Calculated properties

RPBE ΔSCF on r2SCAN+rVV10 geometries gives a C atom (in CH3; bonded to 3 H, and to Cu of the surface) of the adsorbed product of the step AlMe* → Al* + Me* (earlier: AlMe3 monomer dissociates at its bond to Me, then the fragment gives Me to the face) on Cu(111) (clean surface) (surface coverage 1.14 nm⁻²) (remark: not checked against measurements; the product may have lower forms) a ΔBE(C 1s) vs. C bonded to 3 H and Al in AlMe3(g) (adsorbate-free surface work function added) of -2.16 eV. LAK on r2SCAN geometries predicts that a Ga atom (bonded to 4 O; 3.63 Å from the defect) at interstitial H (charge -1; as a hydroxyl; nearest metals Zn at 2.4 Å, Ga at 2.4 Å, Zn at 2.5 Å, Zn at 2.6 Å and Ga at 2.6 Å) in amorphous In-Ga-Zn-O (In:Ga:Zn = 1:3:6) (remark: such values missed their lab check; a learned potential made the glass; metals trap two of the electrons, and in HSE06 such forms are almost never as stable as charge +1; includes a lasting rearrangement of the glass) has a ⁷¹Ga C_Q of 12.0 MHz. DLPNO-CCSD(T)/CBS//B3LYP-D4 plus ωB97M-V/SMD solvation predicts that the aqueous cleavage of the Si-P bond of SiH2(OH)-PH2 (a cluster model of phosphorus-doped silicon) by HF2⁻ with NH4⁺ (3 further explicit waters, etchant at 1 mol/L, its parts already together, associative path) (remark: this method missed its lab check) has a ΔG of the reactant complex vs. separated reactants (25 °C) of 25.7 kJ/mol, a free energy of TS1 with respect to the isolated reactants at 25 °C (Si–F formation with 2 H transfers) of 65.8 kJ/mol, a ΔG(INT) vs. separated reactants (adduct, 25 °C) of 44.3 kJ/mol, a free energy of the second transition state (Si–P bond breaking and 2 hydrogen transfers) with respect to the isolated reactants at 25 °C of 63.5 kJ/mol and a product-complex free energy at 25 °C, referenced to the free reactants of -78.2 kJ/mol. PBEsol ΔSCF on r2SCAN geometries gives the $\mathrm{Al_{Zr}}$–$\mathrm{Ga_{Zr}}$ center in monoclinic zirconia (P2$_1$/c) (charge 0, atom: O with 1 O at 1.50 Å and 1 Al at 1.86 Å, 1.9 Å from the defect) (remark: such values missed their lab check) an O 1s binding energy shift with respect to the corresponding site in the pristine bulk of 1.91 eV and an O 1s core-level binding energy shift relative to the average over O sites in the perfect crystal of 1.69 eV. rev-vdW-DF2 predicts that COOH adsorbed on Ru(0001) precovered with 1.9 chd per nm² (1.59 nm² cell, chd: 1,3-cyclohexadiene) has a sum of net atomic Bader charges over the adsorbate of -0.50 e, a change in work function due to adsorption of 0.14 eV and an ω$_{max}$ of the adsorbate (harmonic) of 3495 1/cm. r²SCAN predicts that a Zn atom (bonded to 4 O at 1.91 to 2.00 Å) in amorphous In-Zn mixed oxide with a molar In-to-Zn ratio of 1:3 (pristine, quenched model 7) (remark: such values missed their lab check; a learned potential made the glass) has a ⁶⁷Zn C_Q of -15.4 MHz and a quadrupolar asymmetry of 0.56. r²SCAN gives a Ga atom (bonded to 4 O; 3.38 Å from the defect) at an O vacancy (charge +2; the missing O was bonded to 1 In and 2 Ga; nearest metals Ga at 2.1 Å, Ga at 2.4 Å, Ga at 2.8 Å, In at 3.2 Å and Ga at 3.4 Å) in amorphous In-Ga mixed oxide with a molar In-to-Ga ratio of 1:2 (remark: not checked against measurements; a learned potential made the glass; includes a lasting rearrangement of the glass; without the cell's charged background, about 0.2 eV higher per unit of positive charge; with the core hole its sign may differ) an initial-state Ga 1s binding energy relative to the average for gallium in the defect-free film of 0.18 eV and an initial-state chemical shift of the Ga 1s XPS binding energy from the same atom's defect-free value of 0.06 eV. DD-PBE0 on HSE06 geometries gives the $\mathrm{O_{C}}$–$\mathrm{S_{C}}$ center in 4H-silicon carbide (4H polytype, charge +1, spin 1/2, on the hexagonal site of C and the hexagonal site of C, about C1 symmetry, nucleus: C with 4 Si at 1.88 to 1.89 Å, 4.73 Å from the atom with the most spin) (remark: probably depends on the cell's size; sensitive to the k-mesh; rough, as it's sensitive to the k-mesh) an A$_{iso}$(¹³C) of 36.1 MHz and a ¹³C anisotropic hyperfine parameter b (A∥ = a + 2b) of 0.32 MHz.